DFT results

When hexagonal TeO3 (No. 182) is calculated with PBEsol+D3(BJ) (remark: doubtful: it includes the strain energy of another functional's geometry), the relative energy E_rel (reference: R-3c structure) is 39.40 meV per atom.
When trigonal Lu2Se3 (No. 164) is calculated with SevenNet-l3i5+D3(BJ) (machine-learned potential), the relative energy E_rel (reference: R-3c structure) is 42.97 meV per atom.